DFT results

1. C (Fd-3m), Cᵢ–Mg_C complex, charge -1, spin 1/2, about Cs symmetry, nucleus: C with 4 C at 1.49 to 1.56 Å, 2.25 Å from the atom with the most spin, mean of 2 alike: PBEsol on HSE06 geometries isotropic HFCC for ¹³C 30.4 MHz, axial component b of the carbon-13 hyperfine tensor (A∥ = a + 2b) 3.62 MHz, net unpaired spin inside the atomic Voronoi polyhedron 0.030 electrons
2. 4H-SiC (P63mc), Al on Si's site next to Be on Si's site, 4H polytype, charge -1, spin 1, on the hexagonal site of Si and the hexagonal site of Si, about C1 symmetry, nucleus: C with 2 Si at 1.84 to 1.85 Å, 1 Be at 1.85 Å and 1 Al at 2.00 Å, 3.2 Å from the atom with the most spin: DD-PBE0 on HSE06 geometries (remark: the ground state is unsure) isotropic HFCC for ¹³C 19.5 MHz, axial component b of the carbon-13 hyperfine tensor (A∥ = a + 2b) 16.4 MHz, net unpaired spin inside the atomic Voronoi polyhedron 0.397 electrons